First-principles data

Formula, System, Functional, Remark, Result
bare W(100), "one impact of a neutral 15 eV He atom, incident along the normal, on a line that passes 0.19 Å from W 1.5 Å below the top and 0.21 Å from W 4.7 Å below the top, slab at 0 K, depths below the host's highest atom, negative above it", r²SCAN molecular dynamics, "one trajectory, not a mean", r(projectile–nearest atom) at t = 0.5 fs 3.52 angstrom; r(projectile–nearest atom) at t = 2.9 fs 3.02 angstrom; r(projectile–nearest atom) at t = 5.4 fs 2.60 angstrom; r(projectile–nearest atom) at t = 7.9 fs 2.28 angstrom; r(projectile–nearest atom) at t = 10.6 fs 1.74 angstrom; r(projectile–nearest atom) at t = 14.2 fs 1.14 angstrom
Si(100)-(2×1):H with one H per dimer Si atom, "one impact of a neutral 25 eV He atom, incident along the normal, on a line that passes 1.92 Å from Si 1.2 Å below the top and 0.14 Å from Si 2.5 Å below the top, slab at 0 K, depths below the host's highest atom, negative above it", r²SCAN molecular dynamics, "the pseudopotentials make the closest collision's repulsion too low; one trajectory, not a mean", r(projectile–nearest atom) at t = 12.1 fs 0.92 angstrom; r(projectile–nearest atom) at t = 13.1 fs 0.81 angstrom; r(projectile–nearest atom) at t = 18.8 fs 2.08 angstrom; r(projectile–nearest atom) at t = 23.6 fs 2.17 angstrom; r(projectile–nearest atom) at t = 30.8 fs 2.08 angstrom; r(projectile–nearest atom) at t = 35.6 fs 2.90 angstrom
pristine Pt(111), "one impact of a neutral 14.3 eV Xe atom, incident at 45° from the normal, on a line that passes 1.31 Å from Pt at the top and 1.61 Å from Pt at the top, slab at 0 K, depths below the host's highest atom, negative above it", r²SCAN molecular dynamics, "one trajectory, not a mean", r(projectile–nearest atom) at t = 90.4 fs 2.09 angstrom; r(projectile–nearest atom) at t = 94.1 fs 2.08 angstrom; r(projectile–nearest atom) at t = 131.2 fs 2.54 angstrom; r(projectile–nearest atom) at t = 188.6 fs 3.12 angstrom; r(projectile–nearest atom) at t = 245.5 fs 4.23 angstrom; r(projectile–nearest atom) at t = 283.6 fs 4.76 angstrom